Simulation summary

When orthorhombic ordered Ga0.5Al0.5N [Pna21] is calculated with r2SCAN, the phonon thermal conductivity κph in the direction where it is highest, from the Boltzmann equation with r2SCAN at 300 K is 109.90 W/(m K).
When rhombohedral AcCdPO [R-3m] is calculated with r2SCAN, the phonon thermal conductivity κph in the direction where it is highest, from the Boltzmann equation with r2SCAN at 300 K is 6.34 W/(m K).
We ran r2SCAN on rock salt MgO (temperature: 300) and found that its phonon thermal conductivity κph in the direction where it is highest, from the Boltzmann equation with r2SCAN at 300 K is 58.16 W/(m K), its direction-averaged phonon thermal conductivity of the isotopically pure crystal at 300 K from the Boltzmann transport equation with r2SCAN is 66.32 W/(m K), its 4-phonon to total scattering rate ratio for heat-carrying modes (phonon BTE, r2SCAN, 300 K) is 10.2 %, its phonon mean free path at 50% cumulative lattice thermal conductivity at 300 K (BTE, r2SCAN) is 43.2 nm, its lattice thermal conductivity along the a axis at 300 K from the Boltzmann transport equation with r2SCAN is 58.16 W/(m K) and its b-axis κl at T = 300 K obtained by solving the BTE with the r²SCAN functional is 58.16 W/(m K). Measurements on it find a thermal conductivity of 42 W/(m K) (ceramic, 293 K, commercial material).
When orthorhombic ordered Hg0.25Zn0.75O [Pmn21] is calculated with r2SCAN, the phonon thermal conductivity κph in the direction where it is highest, from the Boltzmann equation with r2SCAN at 300 K is 5.41 W/(m K).